Simulation summary

Within HSE06 + SOC, hole carriers in BaSrAg$_{2}$Se$_{2}$F$_{2}$ (P4mm) is found to have a thermopower at room temperature for a doping level of 1e+18 cm⁻³ of 521 μV K⁻¹, a thermopower at room temperature for a doping level of 1e+19 cm⁻³ of 324 μV K⁻¹, a thermopower at room temperature for a doping level of 1e+20 cm⁻³ of 142 μV K⁻¹ and a thermopower at room temperature for a doping level of 1e+21 cm⁻³ of 56 μV K⁻¹.

Within HSE06 + SOC, electrons in NaSr3NbO6 (R-3c) is found to have a thermopower at 600 K for a doping level of 1e+18 cm⁻³ of -741 μV K⁻¹, a thermopower at 600 K for a doping level of 1e+19 cm⁻³ of -543 μV K⁻¹, a thermopower at 600 K for a doping level of 1e+20 cm⁻³ of -346 μV K⁻¹ and a thermopower at 600 K for a doping level of 1e+21 cm⁻³ of -154 μV K⁻¹.

Within HSE06 + SOC, negative charge carriers (e⁻) in Ca$_{3}$Zr$_{2}$O$_{7}$ (Cmcm) is found to have a maximum S²σ/τ at room temperature of 5.3 ×10¹⁰ W/(m K² s), a maximum S²σ/τ at 600 K of 14 ×10¹⁰ W/(m K² s) and a maximum S²σ/τ at 900 K of 25 ×10¹⁰ W/(m K² s).

Within r2SCAN meta-GGA, CaMg2P2 (P-3m1) (at 600 K) is found to have a lattice thermal conductivity along the a axis of 4.1 W/(m·K), a lattice thermal conductivity along the b axis of 4.1 W/(m·K) and a c-axis lattice thermal conductivity of 3.6 W/(m·K).

Within r2SCAN meta-GGA, MgInGaF6 (P312) (remark: signs depend on the cell's orientation) is found to have a piezo coefficient d14 of -0.5 pC/N and a piezo coefficient d22 of -2.8 pC/N.

Within r2SCAN meta-GGA, β-TaON (P2$_{1}$/c) is found to have an ω$_{LO}$,max of 842 cm⁻¹.

Hole carriers in Cu$_{9}$SbAs$_{2}$S$_{12}$ (I$\bar{4}$2m) was studied in r2SCAN + SOC (remark: The undoped crystal's own electrons and holes change the coefficient by 10 μV/K or more up to 10²⁰ per cm³ at 300 K, up to 10²⁰ at 600 K and up to 10²¹ at 900 K, and the second set's often at heavier doping and lower temperature too. Those values hang on the overlap, and on giving electrons and holes the same relaxation time. r2SCAN can close a real gap. HSE06 gives these bands a gap of 0.62 eV), where its thermopower at 600 K for a doping level of 1e+18 cm⁻³ equals 33 μV K⁻¹, its thermopower at 600 K for a doping level of 1e+19 cm⁻³ equals 37 μV K⁻¹, its thermopower at 600 K for a doping level of 1e+20 cm⁻³ equals 71 μV K⁻¹ and its thermopower at 600 K for a doping level of 1e+21 cm⁻³ equals 101 μV K⁻¹.

Within r2SCAN+U, Rb$_{2}$CrF$_{6}$ (Fm$\bar{3}$m) (remark: without LO-TO splitting) is found to have a highest Γ-point phonon frequency of 613 cm⁻¹.

Hole carriers in AgCuAl$_{2}$S$_{4}$ (I$\bar{4}$2m) was studied in HSE06 + SOC, where its maximum S²σ/τ at room temperature equals 11 ×10¹⁰ W/(m K² s), its maximum S²σ/τ at 600 K equals 37 ×10¹⁰ W/(m K² s) and its maximum S²σ/τ at 900 K equals 53 ×10¹⁰ W/(m K² s).

Within r2SCAN meta-GGA, alpha-Ga$_{4}$GeO$_{8}$ is found to have a fixed-lattice el-ph contribution to dE_g/dT at room temperature of -0.65 meV/K, a fixed-lattice el-ph contribution to ΔE$_{g}$(ZPR) of -522 meV and a constant-volume vibrational band-gap renormalisation at room temperature of -626 meV.

gamma-brass Ni$_{2}$Zn$_{11}$ was studied in r2SCAN meta-GGA, where its energy below which phonons contribute half of the electrical resistivity at 77 K equals 11 meV.

Ba$_{2}$Ta$_{15}$O$_{32}$ (R$\bar{3}$) (at 600 K) was studied in r2SCAN meta-GGA (remark: metallic, and in good metals electrons carry most of the heat; the lattice part leaves out scattering by electrons, so may be too high), where its lattice thermal conductivity along the a axis equals 1.5 W/(m·K), its lattice thermal conductivity along the b axis equals 1.5 W/(m·K) and its c-axis lattice thermal conductivity equals 1.2 W/(m·K).

MgCdTeSe (Cc) was studied in r2SCAN+rVV10 and r2SCAN, where its piezoelectric stress coefficient e$_{33}$ maximized over crystal orientation equals 0.21 C/m2, its maximum longitudinal piezoelectric coefficient d$_{33}$* equals 5.2 pC/N, its max. shear d coefficient equals 9.0 pC/N, its abs(d$_{h}$) equals 0.4 pC/N, its maximum longitudinal piezoelectric voltage coefficient equals 67.2 mV m/N and its maximum k_t² equals 0.8 %.

Negative charge carriers (e⁻) in LiDyO$_{2}$ (Pnma) was studied in HSE06 hybrid DFT, where its thermopower at 900 K for a doping level of 1e+18 cm⁻³ equals -694 μV K⁻¹, its thermopower at 900 K for a doping level of 1e+19 cm⁻³ equals -496 μV K⁻¹, its thermopower at 900 K for a doping level of 1e+20 cm⁻³ equals -302 μV K⁻¹ and its thermopower at 900 K for a doping level of 1e+21 cm⁻³ equals -135 μV K⁻¹.

Within r2SCAN + SOC, K$_{5}$Te$_{3}$ (I4/m) (remark: The undoped crystal's own electrons and holes change the coefficient by 10 μV/K or more up to 10¹⁹ per cm³ at 300 K, up to 10²¹ at 600 K and up to 10²¹ at 900 K, and the second set's often at heavier doping and lower temperature too. Those values, of which some even have their sign reversed, hang on the gap, and on giving electrons and holes the same relaxation time. r2SCAN usually makes a gap too narrow. HSE06 gives these bands a gap of 0.75 eV; The holes are so heavy that they may hop rather than move in bands, which the calculation assumes) is found to have an intrinsic σ/τ at room temperature of 0.060 ×10¹⁸ per Ω m s, an intrinsic σ/τ at 600 K of 2.4 ×10¹⁸ per Ω m s and an intrinsic σ/τ at 900 K of 8.5 ×10¹⁸ per Ω m s.

Within r2SCAN meta-GGA, TiTa(PO$_{4}$)$_{3}$ (R3c) is found to have an rms displacement of Ti along c at 298 K of 0.071 angstrom, an rms displacement of Ti perpendicular to c at 298 K of 0.068 angstrom, an rms displacement of Ta along c at 298 K of 0.066 angstrom, an rms displacement of Ta perpendicular to c at 298 K of 0.062 angstrom, an rms displacement of P along c at 298 K of 0.078 angstrom and an rms displacement of P perpendicular to c at 298 K of 0.071 angstrom.

Y$_{2}$CuInS$_{4}$ (Cmcm) was studied in r2SCAN meta-GGA, where its specific isochoric heat capacity c$_{v}$ at T = 298 K equals 0.385 J g⁻¹ K⁻¹.

AgHgSI (P212121) was studied in r2SCAN+rVV10, where its single-axis rms displacement u$_{rms}$ (Ag, 298 K) equals 0.238 angstrom, its single-axis rms displacement u$_{rms}$ (Hg, 298 K) equals 0.186 angstrom, its single-axis rms displacement u$_{rms}$ (S, 298 K) equals 0.171 angstrom and its single-axis rms displacement u$_{rms}$ (I, 298 K) equals 0.173 angstrom.

Within r2SCAN+rVV10 and r2SCAN, CdBeTe$_{2}$ (Cm) (remark: signs depend on the cell's orientation) is found to have a piezoelectric stress constant (e$_{11}$) of 0.06 C/m2, a piezoelectric stress constant (e$_{12}$) of 0.01 C/m2, a piezoelectric stress constant (e$_{13}$) of -0.01 C/m2, a piezoelectric stress constant (e$_{15}$) of 0.01 C/m2, a piezoelectric stress constant (e$_{24}$) of 0.02 C/m2 and a piezoelectric stress constant (e$_{26}$) of 0.02 C/m2.

Hf$_{2}$TiO$_{6}$ (P4$_{2}$/mnm) was studied in r2SCAN meta-GGA, where its single-axis rms displacement u$_{rms}$ (Hf, 0 K) equals 0.029 angstrom, its single-axis rms displacement u$_{rms}$ (Ti, 0 K) equals 0.040 angstrom and its single-axis rms displacement u$_{rms}$ (O, 0 K) equals 0.054 angstrom.

Hole carriers in AsSeS (C2/m) was studied in r2SCAN + SOC (remark: The undoped crystal's own electrons and holes change the coefficient by 10 μV/K or more up to 10¹⁹ per cm³ at 600 K and up to 10²⁰ at 900 K, and the second set's often at heavier doping and lower temperature too. Those values, of which some even have their sign reversed, hang on the gap, and on giving electrons and holes the same relaxation time. r2SCAN usually makes a gap too narrow. HSE06 gives these bands a gap of 0.69 eV), where its maximum S²σ/τ at room temperature equals 38 ×10¹⁰ W/(m K² s), its maximum S²σ/τ at 600 K equals 86 ×10¹⁰ W/(m K² s) and its maximum S²σ/τ at 900 K equals 110 ×10¹⁰ W/(m K² s).

Ni$_{2}$GeSi (P2$_{1}$/m) was studied in r2SCAN meta-GGA, where its single-axis rms displacement u$_{rms}$ (Ni, 298 K) equals 0.071 angstrom, its single-axis rms displacement u$_{rms}$ (Ge, 298 K) equals 0.072 angstrom and its single-axis rms displacement u$_{rms}$ (Si, 298 K) equals 0.072 angstrom.

BiScSe$_{3}$ (R3m) was studied in r2SCAN+rVV10 and r2SCAN, where its second-order elastic constant C$_{11}$ equals 91.0 GPa, its second-order elastic constant C$_{12}$ equals 26.8 GPa, its second-order elastic constant C$_{13}$ equals 16.3 GPa, its second-order elastic constant C$_{33}$ equals 46.1 GPa, its second-order elastic constant C$_{44}$ equals 15.2 GPa and its second-order elastic constant C$_{14}$ equals -5.6 GPa.

Within r2SCAN meta-GGA, AgCu$_{2}$PS$_{4}$ (Pmn2$_{1}$) is found to have an E$_{nonpolar}$ − E$_{polar}$ of 270 meV/atom.